First-principles data

ScFe₃B₂ (No. 191) | DFT (r2SCAN) | magnetic moment 0.78 μB/atom